formula, space group, system, functional, formation energy per atom [eV per atom]
Ag2MgGeS4, "Pc, #7", -, r2SCAN, -0.66
CoSnWO6, P-421m, -, r²SCAN+U+rVV10, -1.94
ZrSi2O6, "P-31m, #162", -, r2SCAN, -3.16
BaLaSbO5, "P212121, #19", -, r2SCAN, -2.71
TiFe2ZnC2, "P63/mmc, #194", -, r2SCAN, -0.17
CsInZr6F26, P3m1, -, r²SCAN+rVV10, -3.88
Sr2Cu2Tc2O7, "P1, #1", -, r²SCAN+U, -2.00
LaScHfO5, P212121, -, r2SCAN, -3.71
ordered Cd0.5Zn0.5GeAs2, "I-4, #82", -, r2SCAN, -0.18
ZnTa2N4, "Ima2, #46", -, r2SCAN, -1.00
Nb2V5Cu3, "Pmm2, #25", -, r2SCAN, 0.01
Co2AlS4, "Fd-3m, #227", -, PBEsol, -0.65
La2TiAu4O2, I4/mmm, -, r²SCAN+rVV10, -1.73
GaTaO2, "Pmma, #51", -, r2SCAN, -2.15
Sc2In2N3, P-4m2, -, r2SCAN, -1.20
Ge3Se4, "C2/m, #12", -, r²SCAN+rVV10, -0.23
SnSe7, "P2, #3", -, r²SCAN+rVV10, -0.15
Ba3Cu2Ga, "C2/m, #12", -, r2SCAN, -0.18
ZrCo3Rh4, "P4/mmm, #123", -, r2SCAN, -0.24
NiSc3O6, R-3, -, HSE06, -3.04
BiSc2AlTe5, "P21/m, #11", non-spin-polarized, r²SCAN+rVV10, -0.90
Cu4WO5, I4, -, r2SCAN, -1.19
Ga5TiO4, "P21/c, #14", -, r2SCAN, -1.65
HfAl4GeSb, "Pm, #6", non-spin-polarized, r2SCAN, -0.09